Computed values

| compound | system | functional | ⟨d(As-Ga)⟩ to the surface before the kick [Å] | d(As-Cl) within the group, prior to the kick [Å] | net Bader charge on the group before the kick [e] | q(As) of the kicked atom (Bader partitioning, before recoil) [e] | mean Bader charge on the bonded Ga neighbors before the kick [e] |
|---|---|---|---|---|---|---|---|
| Cl-modified GaAs(110) (1.5 Cl nm⁻² added to the bare surface) | recoil ejection of AsCl from the surface, AsCl recoiling as a unit along the outward normal, bound to the surface by 3 As–Ga bonds, its As initially 1.99 Å below the uppermost atom, 1.35 nm² supercell at 0 K | r²SCAN | 2.49 | 2.21 | -0.56 | -0.09 | 0.76 |